DFT results

η-carbide-type Cu₂Ti₄O
functional: PBEsol+DMFT
largest lasting moment of a d shell in the paramagnet: 0.433 μB
largest instantaneous moment of a d shell: 1.688 μB

CrNaSe₂ [R3m]
functional: PBEsol+DMFT
largest lasting moment of a d shell in the paramagnet: 3.236 μB
largest instantaneous moment of a d shell: 3.431 μB

RhLaAsO(100) surface [P4/nmm], 4.1 Å slab
functional: PBEsol+DMFT
largest lasting moment of a d shell in the paramagnet: 0.151 μB
largest instantaneous moment of a d shell: 1.206 μB
mass enhancement of the quasiparticles: 1.099

CoMnSe₂ [P4̄m2], two-dimensional crystal, N = 4 layers
functional: PBEsol+DMFT
largest lasting moment of a d shell in the paramagnet: 2.822 μB
largest instantaneous moment of a d shell: 3.250 μB

SrSiO3 [Pm-3m], Nb substituting for Si, 1 in 8
functional: PBEsol+DMFT
largest lasting moment of a d shell in the paramagnet: 0.900 μB
largest instantaneous moment of a d shell: 1.502 μB

PtTiSe₃Te [P3m1], neutral H in an interstitial position, calculated in a cell of 24 atoms
functional: PBEsol+DMFT
largest lasting moment of a d shell in the paramagnet: 0.329 μB
largest instantaneous moment of a d shell: 1.509 μB

RhSrPF [P4/nmm], Sb dopant on a P site, substitution level 1/8
functional: PBEsol+DMFT
largest lasting moment of a d shell in the paramagnet: 0.119 μB
largest instantaneous moment of a d shell: 1.150 μB

ordered Mo₀.₅W₀.₅Pt₂Si₃ [Pm]
functional: PBEsol+DMFT
largest lasting moment of a d shell in the paramagnet: 0.026 μB
largest instantaneous moment of a d shell: 1.678 μB
mass enhancement of the quasiparticles: 1.019

CoTi₆S₂(101̄0) surface [P6̄2m], 11.6 Å slab
functional: PBEsol+DMFT
largest lasting moment of a d shell in the paramagnet: 0.576 μB
largest instantaneous moment of a d shell: 1.728 μB
mass enhancement of the quasiparticles: 1.392

AlMnSi [Pnma], neutral vacancy on the Si sublattice, calculated in a cell of 24 atoms
functional: PBEsol+DMFT
largest lasting moment of a d shell in the paramagnet: 1.605 μB
largest instantaneous moment of a d shell: 2.406 μB

Sn₂CoFeCu [Pmma]
functional: PBEsol+DMFT
largest lasting moment of a d shell in the paramagnet: 0.907 μB
largest instantaneous moment of a d shell: 1.911 μB
mass enhancement of the quasiparticles: 1.948

ZrS3 [P21/m], Fe substituting for S (site 1 of 3), 8.33% Fe
functional: PBEsol+DMFT
largest lasting moment of a d shell in the paramagnet: 2.295 μB
largest instantaneous moment of a d shell: 2.570 μB